DFT (r2SCAN) predicts that the (100) facet of ordered Mg0.2Hg0.4Zn0.4Se (I-4m2) (film thickness 8.3 Å) has a surface energy γ of 0.32 J m⁻². DFT (r2SCAN) predicts that the (110) surface of RhPt (I41/amd) (5.4 Å film) has a surface energy γ of 2.44 J m⁻².